AuBaZn2 (R-3m) was studied in vdW-DF-cx, where its formation energy equals -0.36 eV per atom.

Ba4SSe3 (Cmmm) was studied in PET-OMat-S (machine-learned potential), where its formation energy equals -2.05 eV per atom.

Al3Ga2N5 (R3m) was studied in DFT (r2SCAN), where its formation energy equals -1.22 eV per atom.

Lu2MgO6Sn (R-3) was studied in OFR2, where its formation energy equals -2.83 eV per atom.

Within HSE06+D3(BJ), Au3SF2 (Immm) is found to have a formation energy of -0.25 eV per atom.

MgO6Sr2Te (C2/m) was studied in DFT (r2SCAN), where its formation energy equals -2.61 eV per atom.

CoNiAl2 (P4/mmm) was studied in PET-OMat-S (machine-learned potential), where its formation energy equals -0.62 eV per atom.

Ta3VO10 (P1) was studied in hybrid DFT (HSE06), where its formation energy equals -2.74 eV per atom.

BrClHg3Sb2 (P1) was studied in PBEsol+D3(BJ)+SOC (remark: doubtful: it includes the strain energy of another functional's geometry), where its formation energy equals -0.19 eV per atom.

Experiment gives K2S2O5 (P21/m) a formation enthalpy of -362.6 kcal/mol (298 K). K2S2O5 (P21/m) was studied in MACE-MPA-0 (machine-learned potential), where its formation energy equals -1.74 eV per atom.

Within DFT (r2SCAN), HfTiNbGe (P4mm) is found to have a formation energy of -0.38 eV per atom.

AlCGaNY6 (F-43m) was studied in r2SCAN+rVV10, where its formation energy equals -0.90 eV per atom.

Within vdW-DF2, Na2YBiO4 (P2/m) is found to have a formation energy of -2.38 eV per atom.

Li2S3Si (Cc) was studied in r2SCAN+D3(BJ), where its formation energy equals -1.27 eV per atom.

Within PET-OMat-S (machine-learned potential), AsC2SbSc4 (P-6m2) is found to have a formation energy of -0.82 eV per atom.

Al2GeS (I-42d) was studied in hybrid DFT (HSE06), where its formation energy equals -0.49 eV per atom.

Within DFT (r2SCAN), AsIn4P3 (Cm) is found to have a formation energy of -0.37 eV per atom.

AlMgY (P-62m) was studied in OFR2, where its formation energy equals -0.20 eV per atom.

Li2O4SiSr (I-42m) was studied in SevenNet-l3i5 (machine-learned potential), where its formation energy equals -2.67 eV per atom.

Within DFT (r2SCAN), Au9Nb2Ti (P-3m1) is found to have a formation energy of 0.07 eV per atom.

Al2GeTe (I-42d) was studied in r2SCAN+rVV10, where its formation energy equals -0.25 eV per atom.

Within DFT (PBEsol), Pd2Si2Zr (I4/mmm) is found to have a formation energy of -0.87 eV per atom.

Br3ClCsMgRb (Imm2) was studied in vdW-DF2, where its formation energy equals -2.19 eV per atom.

Within r2SCAN+rVV10, NiTe4V2 (C2/m) (remark: doubtful: it includes the strain energy of another functional's geometry) is found to have a formation energy of -0.30 eV per atom.

Within DFT (r2SCAN), Ag2F8LaSc (I4/mmm) is found to have a formation energy of -3.24 eV per atom.

Within MACE-MPA-0 (machine-learned potential), NiAs-type CrSe (remark: not the ground state) is found to have a formation energy of -0.29 eV per atom.

Within BEEF-vdW, Au4BrClK6 (I4/mmm) is found to have a formation energy of -0.94 eV per atom.

Ir5RhSi4 (C2/m) was studied in DFT (PBEsol), where its formation energy equals -0.69 eV per atom.

Within DFT (PBEsol), GaHg2NaS4 (I-42m) is found to have a formation energy of -0.58 eV per atom.

Within TM, AgCu (Fd-3m) (remark: doubtful: it includes the strain energy of another functional's geometry) is found to have a formation energy of 0.14 eV per atom.

Within rMS-RPBEl, Ba2LaBiO6 (Fm-3m) is found to have a formation energy of -2.23 eV per atom.

Ca2MgN6C6O6 (R-3) was studied in optB88-vdW, where its formation energy equals -1.35 eV per atom.